Calculated properties

LDA run on NiRu2Sc3 (P4/mmm) finished: density of states within about 0.4 eV of the Fermi level = 0.573 states/eV per atom
r²SCAN run on In4As3Sb (P-4m2), neutral indium vacancy (next to 2 As and 2 Sb), 32-atom cell finished: calculated gap between filled and empty levels = 0.000 eV
LDA run on Rb3Ag3As2 (R-3m) finished: volume = 27.3 Å³ per atom
HSE run on Sc5SeS4 (R-3m), tellurium atom occupying a selenium lattice site, 1 in 4 (remark: doubtful: it includes the strain energy of another functional's geometry) finished: substitution energy = 1.18 eV
r²SCAN run on Nb2CoNi3 (P63/mmc), (10-10) surface, 4.1 Å film finished: net moment = 0.46 μB per atom
MACE-MPA-0 (machine-learned potential) run on Pt7ZrGe2 (I4/mmm) finished: volume = 16.7 Å³ per atom
r2SCAN+D3(BJ) run on NbTi4C4 (I4/m), boron atom occupying a carbon lattice site, 1 in 16 finished: density of states within about 0.4 eV of the Fermi level = 0.360 states/eV per atom
GGA-PBEsol run on Ti2WCo3Ge3 (Amm2), (010) surface, 10.5 Å film finished: density of states within about 0.2 eV of the Fermi level = 0.890 states/eV per atom, spin polarisation near the Fermi level = -15.60 %, largest spin moment on one atom = 0.975 μB
HSE run on NiCr4 (Fmmm), (010) face, 3.9 Å film finished: work function = 4.77 eV
HSE run on ZrY2N3 (P-3m1) (remark: doubtful: it includes the strain energy of another functional's geometry) finished: energy of formation = -1.85 eV per atom
r²SCAN run on Ni2UAs2 (P4/nmm), (100) face, 6.2 Å film finished: net moment = 0.55 μB per atom
PBEsol+D3(BJ) run on Zn2PbCs2S4 (C2/m), (010) face, 8.1 Å film finished: electron affinity = 2.25 eV
MACE-MPA-0 (machine-learned potential) run on Pd18W2MgLi3 (I4mm) finished: volume = 15.2 Å³ per atom
LDA run on Co3Fe2, (0001)-cut slab, about 10 Å thick ({111} on the underlying cubic axes), with Mn for the outermost Fe finished: work function = 5.57 eV
vdW-DF-cx run on yttrium fluoroselenide (YSeF) (P6_3/mmc) (remark: doubtful: it includes the strain energy of another functional's geometry) finished: energy of formation = -3.00 eV per atom
EAM (force field) run on Cu4AgCo2 (R3m) finished: bulk modulus = 126 GPa
r2SCAN+D3(BJ)-ATM run on La4Sn2O (I4/mmm), (100) surface, 4.8 Å film finished: calculated band gap = 0.00 eV
optB88-vdW run on Ga7InSb8 (Pmm2) finished: calculated gap between filled and empty levels = 0.024 eV
GGA-PBEsol run on NiPd2Te6 (P-31m) finished: density of states within about 0.4 eV of the Fermi level = 0.479 states/eV per atom
HSE run on Zn2GeSiAs4 (I-42m) finished: calculated widest gap near the Fermi level = 0.491 eV, calculated gap between filled and empty levels = 0.491 eV
r2SCAN+D4 run on Cu11CaSi (P-1), neutral copper vacancy (next to 8 Cu and 2 Si), 26-atom cell finished: density of states within about 0.4 eV of the Fermi level = 0.319 states/eV per atom
rVV10 run on TaHf2S5Te (Cm), two-dimensional structure, 2 layers (remark: doubtful) finished: work function = 4.95 eV
r2SCAN+D3(BJ)-ATM run on In4P3As (P3m1), (11-20) face, 10.5 Å film finished: calculated band gap = 1.54 eV
HSE run on SnMg4Sb (P4/mmm), (101) face, 11.8 Å film finished: work function = 2.72 eV